Computed values

a single Bi adatom at a close-packed step of V(110) by transition-state theory on r²SCAN+rVV10 with PBEsol's prefactor (remark: this method missed its lab check on barriers; the search for paths was incomplete; the adatom is metastable, as it's lower once it enters or rearranges the surface) => interlayer mass-transport rate per path, hopping mechanism, downward, at 25 °C 1.2e-06 s⁻¹, interlayer mass-transport rate per path, hopping mechanism, downward, at 100 °C 0.0051 s⁻¹, interlayer mass-transport rate per path, hopping mechanism, downward, at 250 °C 72 s⁻¹, interlayer mass-transport rate per path, hopping mechanism, downward, at 400 °C 14000 s⁻¹
single Hf adatom at a square-microfacet (A-type) step on the Ru(0001) surface by transition-state theory on r²SCAN+rVV10 with PBEsol's prefactor (remark: this method missed its lab check on barriers; the slab's magnetism may be an artefact) => interlayer mass-transport rate per path, hopping mechanism, downward, at 25 °C 0.027 s⁻¹, interlayer mass-transport rate per path, hopping mechanism, downward, at 100 °C 16 s⁻¹, interlayer mass-transport rate per path, hopping mechanism, downward, at 250 °C 23000 s⁻¹, interlayer mass-transport rate per path, hopping mechanism, downward, at 400 °C 1.3e+06 s⁻¹
single iridium adatom at the B-type step edge, with its triangular microfacet, on palladium (111) by transition-state theory on PBEsol (remark: the same calculation in r2SCAN+rVV10 missed its lab check on barriers; the adatom is metastable, as it's lower once it enters or rearranges the surface) => interlayer mass-transport rate per path, hopping mechanism, downward, at 25 °C 0.022 s⁻¹, interlayer mass-transport rate per path, hopping mechanism, downward, at 100 °C 14 s⁻¹, interlayer mass-transport rate per path, hopping mechanism, downward, at 250 °C 22000 s⁻¹, interlayer mass-transport rate per path, hopping mechanism, downward, at 400 °C 1.3e+06 s⁻¹
single Pd adatom at a close-packed step of fcc Co(100) by transition-state theory on RPBE (remark: the same calculation in r2SCAN+rVV10 missed its lab check on barriers) => interlayer mass-transport rate per path, hopping mechanism, downward, at 25 °C 0.0064 s⁻¹, interlayer mass-transport rate per path, hopping mechanism, downward, at 100 °C 5.4 s⁻¹, interlayer mass-transport rate per path, hopping mechanism, downward, at 250 °C 12000 s⁻¹, interlayer mass-transport rate per path, hopping mechanism, downward, at 400 °C 830000 s⁻¹
a single Al adatom at an A step (with a square microfacet), with Sb in every second site of its edge, of Al(111) by transition-state theory on RPBE with r²SCAN+rVV10's prefactor (remark: the same calculation in r2SCAN+rVV10 missed its lab check on barriers; the adatom is metastable, as it's lower once it enters or rearranges the surface; the added element's arrangement is assumed) => interlayer mass-transport rate per path, hopping mechanism, downward, at 25 °C 710000 s⁻¹, interlayer mass-transport rate per path, hopping mechanism, downward, at 100 °C 1.5e+07 s⁻¹, interlayer mass-transport rate per path, hopping mechanism, downward, at 250 °C 5.1e+08 s⁻¹, interlayer mass-transport rate per path, hopping mechanism, downward, at 400 °C 3.5e+09 s⁻¹